crystal  symmetry  case  functional  remark  result
orthorhombic HfO2(100) on amorphous SiO2  -  Si atom (bonded to 4 O at 1.60 to 1.67 Å; 2.3 Å from the defect's centre; 1.7 Å into the amorphous SiO2 from the interface) at interstitial H (charge +1; 1.4 Å into the amorphous SiO2 from the interface) in a stack  PBEsol ΔSCF on HSE06 geometries  atoms' shifts narrowly missed their lab check; one small model of the interface; the frozen core made Si's shifts 12% too large in test molecules  E_B − ⟨E_B⟩ for Si 2p (average taken inside the amorphous SiO₂ without the defect) 0.45 eV; initial-state component of the Si 2p binding-energy shift, referenced to the average peak position inside the pristine a-SiO₂ 0.83 eV; Si 2p binding energy shift arising from final-state effects, relative to the average line inside the amorphous SiO₂ in the absence of the defect -0.38 eV
rhombohedral LaAlO3  R-3c  Si on Al's site next to a vacancy of La, charge -2, atom: Si with 6 O at 1.79 to 1.85 Å, part of the defect  PBEsol ΔSCF on r2SCAN geometries  such values missed their lab check; the frozen core may make Si's shifts 10 to 20% too large  Si 2p core-level binding energy shift relative to substitutional Si on the Al site in charge state +1 -0.29 eV
SiO₂/4H-SiC structure (polar faces) after nitridation  -  Si atom (bonded to 1 F at 1.60 Å and 3 C at 1.88 Å; bonded to the added F; 0.8 Å into the 4H-SiC from the interface at the Si face (0001) of 4H-SiC) at a Si dangling bond (backed by three C) with added F (charge 0; at the interface at the Si face (0001) of 4H-SiC) in a stack  r2SCAN ΔSCF on HSE06 geometries  atoms' shifts narrowly missed their lab check; one small model of the interface; the frozen core made Si's shifts 12% too large in test molecules  Si 2p core-level shift relative to the mean binding energy inside defect-free 4H-SiC 0.88 eV
hexagonal La2O3  P-3m1  Si on La's site next to a vacancy of O, charge +1, on the O site with 4 La at 2.37 to 2.45 Å, atom: Si with 3 O at 1.71 to 1.74 Å, part of the defect  HSE06 ΔSCF on r2SCAN geometries  such values missed their lab check; the frozen core may make Si's shifts 10 to 20% too large  Si 2p core-level binding energy shift relative to substitutional Si on the La site in charge state +1 -1.23 eV